CaMnF5 in C2/c was studied in a study of an altermagnet's splitting in HSE06 (with r2SCAN+U's k-mesh correction), where its mean AM spin splitting at the HSE06 level equals 0.005 eV.
VCl3 in Fddd was studied in a test of r2SCAN+U+rVV10's magnetic order (no splitting calculated), where its mean AM spin splitting at the HSE06 level equals 0.000 eV.
Within a study of an altermagnet's splitting in HSE06 (with r2SCAN+rVV10's k-mesh correction), Tl2CuMnFeTe4 in P4_222 (remark: from a coarse k-mesh) is found to have a mean AM spin splitting at the HSE06 level of 0.025 eV.
Within a study of an altermagnet's splitting in HSE06 (with r2SCAN+rVV10's k-mesh correction), NaCuFe2Se4 in Cm (remark: from a coarse k-mesh) is found to have a mean AM spin splitting at the HSE06 level of 0.091 eV.